Computed values

We ran r2SCAN+rVV10 on a Dy2O2Te(101)/RbLuO2(0001) stack and found that its work of separation is 0.249 J/m², its shortest distance across is 3.12 Å and its interface dipole is 0.439 eV.
We ran r2SCAN+rVV10 on a WS2(0001)/hexagonal MoTe2(0001) stack and found that its work of separation is 0.321 J/m², its shortest distance across is 3.67 Å and its interface dipole is 0.0500 eV.